DFT results

[r2SCAN meta-GGA] ScZr3Co4 in Pmmm, orthorhombic: net magnetic moment = 0.40 μB per atom
[r2SCAN+rVV10] Zr2GaTe in Cmcm, orthorhombic: electrons per atom (filled shells, Te 5s) = 1.7, band centre from the Fermi level (filled shells, Te 5s) = -12.24 eV, electrons per atom (filled shells, Te 5p) = 4.4, band centre from the Fermi level (filled shells, Te 5p) = -3.93 eV
[r2SCAN shifted to the HSE06 gap] KLiU2S4 in Cmcm, orthorhombic: refractive index at long wavelengths = 3.05, electronic permittivity = 9.28, refractive index at 589 nm = 1.80, birefringence at long wavelengths = 0.592, birefringence at 589 nm = 0.799, onset of direct absorption at 1 per μm = 0.68 eV
[r2SCAN meta-GGA] KPdBrF2 in Cmcm: interband ε2 (3 eV) = 0.60, interband ε2 (5 eV) = 1.7
[r2SCAN+rVV10] Na3BiCl6 in C2, monoclinic: formation energy = -1.77 eV per atom
[r2SCAN+rVV10] Cs2SnS3 in C2/m, monoclinic: energy above hull = 0.0 meV/atom, cohesive energy = 3.54 eV/atom, density = 3.73 g/cm³, formation energy with spin-orbit coupling = -1.159 eV/atom
[r2SCAN+rVV10] InTe5 in Cm: elastic constant (C11) = 41.4 GPa, elastic constant (C12) = 38.1 GPa, elastic constant (C13) = 34.3 GPa, elastic constant (C22) = 67.3 GPa, elastic constant (C23) = 50.1 GPa, elastic constant (C33) = 63.3 GPa
[r2SCAN meta-GGA] Cu6Zn in R-3, rhombohedral: nearest neighbours (Cu–Cu) = 2.46 Å, nearest neighbours (Zn–Zn) = 2.49 Å